| formula | system | method | remark | result |
|---|---|---|---|---|
| C at the coincidence interface of Rh(111) with Ti-terminated TiN(111) | most stable site, one solute atom per 1.00 nm², matched at 16:13 surface cells, rotated by 13.9°, TiN strained by -0.4% and -0.4% | r²SCAN | an idealized interface, with no sites tried inside the TiN | shortest C-Rh distance from the solute 1.95 Å; shortest C-Ti distance from the solute 2.18 Å; Bader charge of the C solute -1.04 e; Voronoi volume of the C solute 9.3 Å³ |
| interstitial C at the Σ3 (112)[1-10] symmetric tilt grain boundary in CsCl-type RhAl | most stable site, one solute atom per 0.87 nm² | r²SCAN | - | shortest C-Rh distance from the solute 1.96 Å; shortest C-Al distance from the solute 1.98 Å; Bader charge of the C solute -2.08 e; Voronoi volume of the C solute 8.7 Å³ |
| interfacial C in the Rh(111)/Ta-TaN(0001) coincidence interface (Ta-terminated TaN, WC structure type) | most stable site, one solute atom per 1.00 nm², matched at 16:13 surface cells, rotated by 13.9°, TaN strained by 1.5% and 1.5% | r²SCAN | an idealized interface, with no sites tried inside the TaN | shortest C-Rh distance from the solute 2.01 Å; shortest C-Ta distance from the solute 2.20 Å; Bader charge of the C solute -1.23 e; Voronoi volume of the C solute 10.0 Å³ |